{"compound": "orthorhombic HfTa2C3", "space_group": "Immm, #71", "system": "neutral vacant C site", "method": "r2SCAN meta-GGA", "vacancy-induced change in total magnetic moment [μ_B]": 0.00}
{"compound": "monoclinic RhSnS", "space_group": "P2_1/c, #14", "system": "neutral vacant Rh site", "method": "r2SCAN meta-GGA", "vacancy-induced change in total magnetic moment [μ_B]": 0.94}
{"compound": "trigonal InRu2O6", "space_group": "P-3m1, #164", "system": "neutral vacant O site", "method": "r2SCAN meta-GGA", "vacancy-induced change in total magnetic moment [μ_B]": 0.00}
{"compound": "defect chalcopyrite HgIn2Te4", "space_group": "I-4, #82", "system": "neutral vacant Te site", "method": "r2SCAN+rVV10", "vacancy-induced change in total magnetic moment [μ_B]": 0.00}
{"compound": "La3Rh4Ge4", "space_group": "Immm", "system": "neutral La vacancy", "method": "r2SCAN meta-GGA", "vacancy-induced change in total magnetic moment [μ_B]": 0.00}
{"compound": "tetragonal NdNi2Si2", "space_group": "I4/mmm, #139", "system": "neutral vacant Ni site", "method": "r2SCAN meta-GGA", "remark": "4f moments left out", "vacancy-induced change in total magnetic moment [μ_B]": 0.00}
{"compound": "tetragonal Ca2Eu2In2N", "space_group": "I4_1/amd, #141", "system": "neutral vacant N site", "method": "r2SCAN meta-GGA", "vacancy-induced change in total magnetic moment [μ_B]": 1.92}
{"compound": "beta-NaFeO2-type MgSiN2", "system": "neutral vacant Mg site", "method": "r2SCAN meta-GGA", "vacancy-induced change in total magnetic moment [μ_B]": 2}
{"compound": "AgZn2InTe4", "space_group": "I-42m", "system": "neutral Zn vacancy", "method": "r2SCAN+rVV10", "vacancy-induced change in total magnetic moment [μ_B]": 0.00}
{"compound": "Ba2La2O5", "space_group": "Pnma", "system": "neutral Ba vacancy", "method": "r2SCAN meta-GGA", "remark": "unsure", "vacancy-induced change in total magnetic moment [μ_B]": 0.00}
{"compound": "cubic Laves phase SrPd2", "space_group": "Fd-3m", "system": "neutral Pd vacancy", "method": "r2SCAN meta-GGA", "vacancy-induced change in total magnetic moment [μ_B]": 0.00}
{"compound": "RbEr(SeO3)Cl2", "space_group": "P21/c", "system": "neutral O vacancy", "method": "r2SCAN meta-GGA", "remark": "4f moments left out", "vacancy-induced change in total magnetic moment [μ_B]": 0.00}
{"compound": "orthorhombic Er4CuS3", "space_group": "Cmmm, #65", "system": "neutral vacant Cu site", "method": "r2SCAN meta-GGA", "remark": "4f moments left out", "vacancy-induced change in total magnetic moment [μ_B]": 0.00}
{"compound": "orthorhombic MoIr2", "space_group": "Cmcm, #63", "system": "neutral vacant Ir site", "method": "r2SCAN meta-GGA", "vacancy-induced change in total magnetic moment [μ_B]": 0.00}
{"compound": "SrBi2Ta2O9", "space_group": "I4/mmm", "system": "neutral O vacancy", "method": "r2SCAN meta-GGA", "vacancy-induced change in total magnetic moment [μ_B]": 0.00}
{"compound": "hawleyite (CdS)", "system": "neutral vacant S site", "method": "HSE06 hybrid DFT", "vacancy-induced change in total magnetic moment [μ_B]": 0.00}